{"formula": "monoclinic PS", "sg": "C2/c", "case": "P = 4 GPa", "xc": "PET-MAD-S 1.6+D3(BJ) (machine-learned potential)", "remark": "without LO-TO splitting", "top zone-centre optical mode [cm⁻¹]": 469}
{"formula": "orthorhombic Cu₂HgSnS₂Te₂", "sg": "Fmm2", "xc": "GGA-PBEsol", "D(E) averaged from about 0.2 eV below to about 0.2 eV above E_F [states/eV per atom]": 0.120, "polycrystalline shear modulus in the Voigt-Reuss-Hill approximation [GPa]": 19.95, "isotropic Young's modulus in the Voigt–Reuss–Hill (VRH) scheme [GPa]": 53.87, "Poisson's ratio (Voigt–Reuss–Hill average)": 0.350, "polycrystalline longitudinal sound velocity [km s⁻¹]": 3.688, "speed of sound (shear waves, polycrystal) [km s⁻¹]": 1.769}
{"formula": "trigonal Mo₂C", "sg": "P-31m", "xc": "HSE", "frequency of the lowest Γ-point optical mode (negative values denote imaginary frequencies) [cm⁻¹]": 125.6}
{"formula": "Pb3SnS2Se2", "sg": "Cmmm", "xc": "PET-MAD-S 1.6 (machine-learned potential)", "frequency of the lowest Γ-point optical mode (negative values denote imaginary frequencies) [cm⁻¹]": -99.82}
{"formula": "InAl4SbAs4", "sg": "R3m", "case": "+1% biaxial strain in the (11-20) plane", "xc": "HSE", "unit cell dimension a [angstrom]": 4.170, "unit-cell parameter c [angstrom]": 51.39, "volumetric mass density [g/cm^3]": 4.180, "average distance from each atom to its closest neighbor [angstrom]": 2.508, "minimum first-shell distance around Sb [angstrom]": 2.605, "maximum first-shell Sb–neighbour separation r_max [angstrom]": 2.680}
{"formula": "cubic LiTlC", "sg": "F-43m", "xc": "PET-OMat-S+D3(BJ) (machine-learned potential)", "bulk modulus K [GPa]": 88}
{"formula": "trigonal In₂AlP₂As", "sg": "P3m1", "xc": "r²SCAN", "mean atomic volume [Å3/atom]": 25}
{"formula": "trigonal TaMo₃C₂N₂", "sg": "P3m1", "xc": "GGA-PBEsol", "unit cell dimension a [angstrom]": 2.883, "unit-cell parameter c [angstrom]": 11.40, "volumetric mass density [g/cm^3]": 10.54, "average distance from each atom to its closest neighbor [angstrom]": 2.172}